Computed values

At the r²SCAN on r²SCAN+rVV10 geometries level, a C atom (bonded to 3 H and Al) of intact adsorbed AlMeCl2 on Ru(0001)-(1×1)-H with H in all fcc hollows (at a coverage of 0.99/nm²) shows an atoms-in-molecules (AIM) charge on C in the ground state of -0.72 e, a Bader charge on C in the core-hole state, including the charge of the hole of -1.38 e and an adsorbate's uptake of Bader electrons in response to core ionisation (overstates the charge transfer) of 0.29. At the r²SCAN on r²SCAN+rVV10 geometries level, a C atom (in C6H18N3Ti; bonded to 3 H and C; one of 2 alike) of the adsorbed product of the step N-Ti(NEtMe)3* + NH3 → N-Ti(NH2)(NEtMe)2* + HNEtMe (earlier: Ti(NEtMe)4 binds at N-H and loses NEtMe as HNEtMe) on TiN(111) with a complete NH monolayer at the would-be N positions (at a coverage of 1.08/nm²) (remark: an idealized termination; the product may have lower forms) shows an atoms-in-molecules (AIM) charge on C in the ground state of 0.02 e and an initial-state ΔBE(C 1s) range across like atoms (max − min) of 0.12 eV. According to r²SCAN on r²SCAN+rVV10 geometries, a C atom (bonded to 3 H and N; one of 8 alike) of intact adsorbed Sn(NMe2)4 on clean Cu(111) surface (at a coverage of 0.67/nm²) (remark: partly dissociated, with a bond stretched by over 18%; at best metastable, as a reacted form is lower) has an atoms-in-molecules (AIM) charge on C in the ground state of 0.38 e and an initial-state ΔBE(C 1s) range across like atoms (max − min) of 0.23 eV. According to r²SCAN on r²SCAN+rVV10 geometries, a C atom (bonded to 3 H and C; one of 3 alike) of intact adsorbed GaEt3 on F-terminated amorphous Al<sub>2</sub>O<sub>3</sub> (7.2 F nm⁻²) (at a coverage of 0.90/nm²) (remark: one small patch, and a learned potential made the glass; the surface is metastable, as it has a lower form; a bond of the surface opens) has an atoms-in-molecules (AIM) charge on C in the ground state of 0.12 e, a Bader charge on C in the core-hole state, including the charge of the hole of -1.09 e, an adsorbate's uptake of Bader electrons in response to core ionisation (overstates the charge transfer) of 0.10 and an initial-state ΔBE(C 1s) range across like atoms (max − min) of 0.09 eV. According to r²SCAN on r²SCAN+rVV10 geometries, a C atom (bonded to 2 H and 2 C; one of 2 alike) of intact adsorbed butanal on bare Co(0001) (coverage 1.19 per nm²) has an atoms-in-molecules (AIM) charge on C in the ground state of 0.03 e and an initial-state ΔBE(C 1s) range across like atoms (max − min) of 0.25 eV. According to r²SCAN on r²SCAN+rVV10 geometries, a C atom (in C8H24N4Zr; bonded to 3 H and N; one of 8 alike) of reacted Zr(NMe2)4 (split into C4H12F2N2Zr (with F2 from the slab, with no bond to the surface) and 2 × C2H6N (on Si)) on silicon (100) surface in the 2×1 reconstruction with one fluorine atom bonded to each dimer atom (at a coverage of 0.85/nm²) (remark: other products may be lower) has an atoms-in-molecules (AIM) charge on C in the ground state of 0.39 e, a Bader charge on C in the core-hole state, including the charge of the hole of -0.76 e, an adsorbate's uptake of Bader electrons in response to core ionisation (overstates the charge transfer) of 0.16 and an initial-state ΔBE(C 1s) range across like atoms (max − min) of 0.63 eV. According to r²SCAN on r²SCAN+rVV10 geometries, a C atom (bonded to H and 2 N; C-N 1.33 to 1.35 Å) of intact adsorbed 1,2,4-triazole on ZrO<sub>2</sub>(-111) (monoclinic, hydroxylated, bridging OH at 4.5 nm⁻²) (at a coverage of 0.75/nm²) has an atoms-in-molecules (AIM) charge on C in the ground state of 1.07 e, a Bader charge on C in the core-hole state, including the charge of the hole of -0.20 e and an adsorbate's uptake of Bader electrons in response to core ionisation (overstates the charge transfer) of 0.13. According to r²SCAN on r²SCAN+rVV10 geometries, a C atom (in C2H5; bonded to 2 H and C, and to Pd of the surface) of the adsorbed product of the step ZnEt2 → ZnEt* + Et* on clean Pd(111) surface (at a coverage of 0.95/nm²) (remark: the product may have lower forms) has an atoms-in-molecules (AIM) charge on C in the ground state of -0.06 e, a Bader charge on C in the core-hole state, including the charge of the hole of -1.04 e and an adsorbate's uptake of Bader electrons in response to core ionisation (overstates the charge transfer) of 0.83. At the r²SCAN on r²SCAN+rVV10 geometries level, a C atom (bonded to 3 H and C; one of 3 alike) of intact adsorbed tBuOH on clean Rh(111) surface (at a coverage of 1.01/nm²) shows an atoms-in-molecules (AIM) charge on C in the ground state of 0.02 e, a Bader charge on C in the core-hole state, including the charge of the hole of -1.11 e, an adsorbate's uptake of Bader electrons in response to core ionisation (overstates the charge transfer) of 0.33 and an initial-state ΔBE(C 1s) range across like atoms (max − min) of 0.18 eV. At the r²SCAN on r²SCAN+rVV10 geometries level, a C atom (in C12H9Co2O6; bonded to 4 C) of reacted dicobalt hexacarbonyl tert-butylacetylene (split into C12H9Co2O6 (on Pt) and H (on Pt)) on clean Pt(111) surface (at a coverage of 0.94/nm²) (remark: other products may be lower) shows an atoms-in-molecules (AIM) charge on C in the ground state of 0.10 e, a Bader charge on C in the core-hole state, including the charge of the hole of -0.97 e and an adsorbate's uptake of Bader electrons in response to core ionisation (overstates the charge transfer) of 0.79. At the r²SCAN on r²SCAN+rVV10 geometries level, a C atom (in C2H6Al; bonded to 3 H and Al; one of 2 alike) of the adsorbed product of the step O-H* + AlMe3 → O-AlMe2* + CH4 on GaN(0001) with three OH and one H<sub>2</sub>O per four outermost Ga atoms, one on each (at a coverage of 0.95/nm²) (remark: the slab has an unscreened polarization field; the surface is metastable, as it has a lower form; the product may have lower forms) shows an atoms-in-molecules (AIM) charge on C in the ground state of -0.70 e, a Bader charge on C in the core-hole state, including the charge of the hole of -1.35 e, an adsorbate's uptake of Bader electrons in response to core ionisation (overstates the charge transfer) of 0.09 and an initial-state ΔBE(C 1s) range across like atoms (max − min) of 0.33 eV. According to r²SCAN on r²SCAN+rVV10 geometries, a C atom (bonded to 2 H, C and S) of intact adsorbed BuSH on bare Ge(100) p(2×2) surface with tilted dimers (at a coverage of 0.78/nm²) (remark: less sure, as electrons probably drifted into a level that the hole pulls down) has a Bader charge on C in the core-hole state, including the charge of the hole of -1.09 e and an adsorbate's uptake of Bader electrons in response to core ionisation (overstates the charge transfer) of 0.31.